First-principles data

Compound	Space group	Case	Functional	Ionization energy [eV]
monoclinic ordered ZnGeAs0.5P1.5	No. 5	(11-1)-oriented surface, top layer ZnGeAsP, then ZnGeP2, from the bulk band edges	HSE06	5.47
BeCdGe2As4	I-4	(001) surface, ending in half a plane of CdGe over 2 As, from the bulk band edges	r²SCAN	4.38
rock-salt CsH	Fm-3m	(111) surface, ending in half a plane of H over Cs, from the bulk band edges	HSE06	4.71
monoclinic TiS3 (titanium trisulphide)	No. 11	(001)-oriented surface, top layer 2 S, then Ti, from the bulk band edges	r2SCAN+rVV10	5.60